- interstitial oxygen near the HfSiO$_4$/Si(001) heterointerface, 0.8 Å into the Si from interface 2, the lower (001) face of Si against HfSiO4, bonded to 2 Si at charge 0, bonded to 1 Hf + 1 Si at charge -2: HISS (remark: one site in one model; a metastable level in HSE06; includes a wider rearrangement of the stack; the defect moves or rebonds away from this site; its depth differs with its charge; the same calculation in HSE06 missed its lab check) (-1/-2) charge transition level above the Si VBM 0.16 eV
- O vacancy near the interface of a nitrogen-treated SiO$_2$ layer on Si(001), 1.1 Å from interface 1 in a-SiO$_2$, coordinated by 2 Si: HSE06 (remark: one site in one model; one charge is only metastable; this method missed its lab check) (+2/+1) charge transition level above the Si VBM -0.25 eV, distance of the (+2/+1) trap level below E$_C$ of Si 1.38 eV, +2/+1 CTL referenced to the VBM of amorphous SiO$_2$ 3.56 eV, trap level (+2/+1) below E$_C$ of a-SiO$_2$ 3.91 eV, (+2/0) charge transition level above the Si VBM -1.31 eV, distance of the (+2/0) trap level below E$_C$ of Si 2.44 eV
- V_N + 2H defect close to the Si$_3$N$_4$/Si(001) interface, 3.7 angstroms inside the Si$_3$N$_4$ (amorphous) from interface 1: TASK (remark: one site in one model; the passivant doesn't stay bonded at the defect; the defect moves or rebonds away from this site; the same calculation in HSE06 missed its lab check) (+1/-1) charge transition level above the Si VBM 0.33 eV
- B on Si's site with added H near the interface of Si4O5N2 on Si(001), 3.5 Å into the Si from interface 1: r2SCAN (remark: one site in one model; one charge is only metastable; the same calculation in HSE06 missed its lab check) (0/-1) charge transition level above the Si VBM 1.07 eV